Compound & Symmetry & Functional & Remark & Result \\
\hline
Be3Cd2Zn2Se7 & R3m & PET-OMAD-S (machine-learned potential) & - & shear modulus (Hill average) 27.14 GPa; Young's modulus (Hill average) 71.07 GPa; elastic constant C11 96.71 GPa; elastic constant C12 40.34 GPa; elastic constant C13 39.39 GPa; elastic constant C33 131.7 GPa \\
orthorhombic Al$_{2}$Na$_{2}$PoTe$_{3}$ & Fmm2 & DFT-PBEsol & - & shear modulus (Hill average) 7.84 GPa; Young's modulus (Hill average) 21.31 GPa; highest zone-centre vibration of the computed cell 326.4 cm⁻¹; energy of mixing from NaAlPo2 and NaAlTe2 in the I4/mcm structure 2.517 meV/atom; Poisson's ratio (Hill average) 0.359; longitudinal speed of sound in a polycrystal 2.659 km/s \\
trigonal GeS$_{5}$SeSn$_{2}$ & P3m1 & MACE-MPA-0+D3(BJ) (machine-learned potential) & - & shear modulus (Hill average) 18.56 GPa; Young's modulus (Hill average) 47.82 GPa; elastic constant C11 121.6 GPa; elastic constant C12 51.18 GPa; elastic constant C13 12.78 GPa; elastic constant C33 31.35 GPa \\
La6In2NO & Fm-3m & DFT-r2SCAN & - & shear modulus (Hill average) 42.80 GPa; Young's modulus (Hill average) 106.5 GPa; elastic constant C11 129.8 GPa; elastic constant C12 39.35 GPa; elastic constant C44 41.26 GPa; Poisson's ratio (Hill average) 0.244 \\
rhombohedral CCuNb$_{2}$ & R$\bar{3}$m & SevenNet-0 (machine-learned potential) & - & shear modulus (Hill average) 51.30 GPa; Young's modulus (Hill average) 136.8 GPa; elastic constant C11 209.9 GPa; elastic constant C12 87.38 GPa; elastic constant C13 107.7 GPa; elastic constant C33 210.3 GPa \\
trigonal Ag$_{2}$As$_{2}$Ca & P$\bar{3}$m1 & MACE-MPA-0 (machine-learned potential) & doubtful: it relaxed to a cell whose proportions differ from the given one's by over 8% & shear modulus (Hill average) 16.20 GPa; Young's modulus (Hill average) 43.45 GPa; elastic constant C11 69.22 GPa; elastic constant C12 36.10 GPa; elastic constant C13 33.52 GPa; elastic constant C33 66.14 GPa \\
delafossite AgInO2 & R-3m & DFT-r2SCAN & - & shear modulus (Hill average) 31.60 GPa; Young's modulus (Hill average) 87.51 GPa; elastic constant C11 180.7 GPa; elastic constant C12 75.24 GPa; elastic constant C13 86.95 GPa; elastic constant C33 322.8 GPa \\
tetragonal CuGaY$_{2}$ & P4/mmm & MACE-MPA-0 (machine-learned potential) & - & shear modulus (Hill average) 37.58 GPa; Young's modulus (Hill average) 95.93 GPa; elastic constant C11 111.6 GPa; elastic constant C12 51.18 GPa; elastic constant C13 52.64 GPa; elastic constant C33 107.5 GPa \\
tetragonal AuIn$_{2}$SbTe$_{2}$ & I$\bar{4}$m2 & rVV10 & - & shear modulus (Hill average) 12.49 GPa; Young's modulus (Hill average) 33.97 GPa; elastic constant C11 59.78 GPa; elastic constant C12 26.75 GPa; elastic constant C13 35.33 GPa; elastic constant C33 49.96 GPa \\
orthorhombic CdHg$_{3}$Mg$_{2}$Sc$_{6}$ & Cmmm & PET-OMat-S (machine-learned potential) & - & shear modulus (Hill average) 32.58 GPa; Young's modulus (Hill average) 83.52 GPa; Poisson's ratio (Hill average) 0.282; longitudinal speed of sound in a polycrystal 4.084 km/s; transverse speed of sound in a polycrystal 2.251 km/s; elastic Debye temperature 265.6 K \\
rhombohedral Cd$_{4}$MgSe$_{2}$Te$_{3}$ & R3m & PET-MAD-S 1.6+D3(BJ) (machine-learned potential) & - & shear modulus (Hill average) 13.35 GPa; Young's modulus (Hill average) 36.24 GPa; elastic constant C11 63.99 GPa; elastic constant C12 31.84 GPa; elastic constant C13 30.17 GPa; elastic constant C33 67.94 GPa \\
tetragonal Ag$_{2}$CdSnTe$_{4}$ & I$\bar{4}$2m & DFT (LDA) & - & shear modulus (Hill average) 11.62 GPa; Young's modulus (Hill average) 32.54 GPa; elastic constant C11 63.42 GPa; elastic constant C12 50.20 GPa; elastic constant C13 50.31 GPa; elastic constant C33 61.34 GPa \\
CaAuInGa & C2/m & PET-OMat-S (machine-learned potential) & - & shear modulus (Hill average) 27.76 GPa; Young's modulus (Hill average) 71.48 GPa; Poisson's ratio (Hill average) 0.288; longitudinal speed of sound in a polycrystal 3.456 km/s; transverse speed of sound in a polycrystal 1.887 km/s; elastic Debye temperature 222.1 K \\
rhombohedral MgPb$_{4}$S$_{5}$ & R$\bar{3}$m & DFT-PBEsol & - & shear modulus (Hill average) 31.61 GPa; Young's modulus (Hill average) 81.22 GPa; elastic constant C11 97.31 GPa; elastic constant C12 40.33 GPa; elastic constant C13 48.55 GPa \\
trigonal Hg$_{3}$Se$_{2}$Te & P3m1 & DFT-PBEsol & - & shear modulus (Hill average) 13.78 GPa; Young's modulus (Hill average) 37.71 GPa; elastic constant C11 70.66 GPa; elastic constant C12 38.01 GPa; elastic constant C13 33.53 GPa; elastic constant C33 76.48 GPa \\
trigonal CLaN$_{2}$O$_{2}$Y & P3m1 & DFT (LDA) & - & shear modulus (Hill average) 21.63 GPa; Young's modulus (Hill average) 61.36 GPa; elastic constant C11 180.8 GPa; elastic constant C12 96.27 GPa; elastic constant C13 90.33 GPa \\